Formula	Case	Method	Remark	Result
a-In-Ga-O (cation ratio In:Ga = 1:5)	Ga atom (bonded to 4 O; 3.91 Å from the defect) at interstitial H (charge -1; as a hydroxyl; nearest metals Ga at 2.4 Å, Ga at 2.5 Å, Ga at 2.5 Å, Ga at 2.7 Å and Ga at 2.8 Å)	r²SCAN	such values missed their lab check; a learned potential made the glass; metals trap two of the electrons, and in HSE06 such forms are almost never as stable as charge +1	quadrupole coupling C_Q of ⁷¹Ga 27.2 MHz; field-gradient asymmetry η 0.51
a-In-Ga-O (cation ratio In:Ga = 1:1)	Ga atom (bonded to 4 O; 3.33 Å from the defect) at an O vacancy holding one H (charge -1; as H on metal; the missing O was bonded to 3 In and 1 Ga; nearest metals In at 1.6 Å, Ga at 1.7 Å, In at 2.4 Å, In at 2.4 Å and Ga at 3.6 Å)	r²SCAN	such values missed their lab check; a learned potential made the glass; metals trap two of the electrons, and in HSE06 such forms are almost never as stable as charge +1	quadrupole coupling C_Q of ⁷¹Ga 19.4 MHz; field-gradient asymmetry η 0.62
amorphous Ga-Zn oxide (Ga:Zn = 2:1)	Ga atom (neighbours O at 1.95, 1.95, 1.96 and 1.99 Å; H at 1.69 Å; nearest metal Ga at 2.67 Å; 1.69 Å from the defect) at an O vacancy with one H 2.0 Å away (charge -1; as H on metal; the missing O was bonded to 2 Ga and 2 Zn; the metals nearest to the vacant site are Ga at 1.5 Å, Zn at 1.6 Å, Ga at 2.0 Å, Zn at 2.7 Å and Zn at 2.8 Å)	HSE06 on r²SCAN geometries	such values missed their lab check; a learned potential made the glass; metals trap two of the electrons	quadrupole coupling C_Q of ⁷¹Ga 18.4 MHz; field-gradient asymmetry η 0.42
amorphous Ga2O3	Ga atom (bonded to 5 O; 3.15 Å from the defect) at an O vacancy holding one H (charge -1; as H on metal; the missing O was bonded to 3 Ga; nearest metals Ga at 1.9 Å, Ga at 2.0 Å, Ga at 2.2 Å, Ga at 3.0 Å and Ga at 3.2 Å)	r²SCAN	such values missed their lab check; a learned potential made the glass; metals trap two of the electrons	quadrupole coupling C_Q of ⁷¹Ga 15.8 MHz; field-gradient asymmetry η 0.43
a-Ga-Zn-O (cation ratio Ga:Zn = 5:1)	Ga atom (bonded to 4 O at 1.81 to 1.88 Å) (the 3rd highest in coupling of 4 such), defect-free, quenched sample 6	LAK on r²SCAN geometries	such values missed their lab check; a learned potential made the glass	quadrupole coupling C_Q of ⁷¹Ga 13.3 MHz
amorphous 1:4:1 indium-gallium-zinc oxide	Ga atom (bonded to 4 O; 3.79 Å from the defect) at interstitial H (charge -1; as H on metal; nearest metals In at 1.8 Å, In at 3.0 Å, Ga at 3.1 Å, Ga at 3.2 Å and Ga at 3.2 Å)	r²SCAN	such values missed their lab check; a learned potential made the glass; usually not the lowest form at this charge; includes a lasting rearrangement of the glass; the sign means little, as η is near 1	quadrupole coupling C_Q of ⁷¹Ga 19.3 MHz; field-gradient asymmetry η 1
amorphous Ga-Zn oxide (Ga:Zn = 1:1)	Ga atom (bonded to 4 O; 3.08 Å from the defect) at an O vacancy holding two H (charge 0; as two H on metals; the missing O was bonded to 2 Ga and 1 Zn; nearest metals Ga at 1.7 Å, Ga at 2.9 Å, Ga at 3.1 Å, Zn at 3.6 Å and Ga at 3.7 Å)	r²SCAN	such values missed their lab check; a learned potential made the glass; includes a lasting rearrangement of the glass	quadrupole coupling C_Q of ⁷¹Ga -15.5 MHz; field-gradient asymmetry η 0.83
a-In-Ga-O (cation ratio In:Ga = 1:2)	Ga atom (bonded to 4 O at 1.83 to 1.88 Å) (the higher in coupling of 2 such), defect-free, quenched sample 5	LAK on r²SCAN geometries	such values missed their lab check; a learned potential made the glass	quadrupole coupling C_Q of ⁷¹Ga 11.1 MHz
amorphous 2:3:1 indium-gallium-zinc oxide	Ga atom (bonded to 5 O; 2.46 Å from the defect) at interstitial H (charge +1; as a hydroxyl; nearest metals Ga at 2.4 Å, Ga at 2.5 Å, Ga at 3.2 Å, Ga at 3.2 Å and In at 3.5 Å)	HSE06 on r²SCAN geometries	such values missed their lab check; a learned potential made the glass; includes a lasting rearrangement of the glass; the sign means little, as η is near 1	quadrupole coupling C_Q of ⁷¹Ga -16.4 MHz
amorphous 3:2:1 indium-gallium-zinc oxide	Ga atom (neighbours O at 1.80, 1.82, 1.88 and 1.95 Å; nearest metal In at 2.98 Å; 2.46 Å from the defect) at interstitial H (charge +1; as a hydroxyl; nearest metals Ga at 2.5 Å, In at 2.6 Å, In at 2.7 Å, In at 2.8 Å and In at 2.8 Å)	HSE06 on r²SCAN geometries	such values missed their lab check; a learned potential made the glass; the sign means little, as η is near 1	quadrupole coupling C_Q of ⁷¹Ga 24.7 MHz; field-gradient asymmetry η 0.95
a-In-Ga-O (cation ratio In:Ga = 2:1)	Ga atom (bonded to 6 O; to 5 O without the defect; 3.81 Å from the defect) at interstitial H (charge -1; as H on metal; nearest metals In at 1.7 Å, Ga at 2.6 Å, In at 2.8 Å, In at 3.0 Å and In at 3.4 Å)	LAK on r²SCAN geometries	such values missed their lab check; a learned potential made the glass; usually not the lowest form at this charge; includes a lasting rearrangement of the glass	quadrupole coupling C_Q of ⁷¹Ga -22.7 MHz